Calculated properties

Task: estimate the transition-state theory on optB88-vdW//r²SCAN+rVV10 (no better than guessing on published processes) result for the initial uptake of bis(ethylcyclopentadienyl)ruthenium after the inhibitor thiophene (100 Pa; a full layer wherever it stays) on bare Ru(0001) versus amorphous Si$_{3}$N$_{4}$ with 4.3 NH$_{2}$ and 4.3 NH per nm² (precursor partial pressure 10 Pa) (remark: r2SCAN+rVV10 missed its lab check on sticking probabilities; first steps on ideal surfaces, not a film's selectivity; one patch of a glass that a learned potential made; the slab has a lower form; this approach missed its lab check on selectivity; uptake on Ru(0001) is rough; uptake on Si3N4 is rough).
Answer: log10 of the uptake rate on Ru(0001) over that on Si3N4 (150 °C) 16.6, log10 of the uptake rate on Ru(0001) over that on Si3N4 (250 °C) 13.3 and log10 of the uptake rate on Ru(0001) over that on Si3N4 (350 °C) 11.2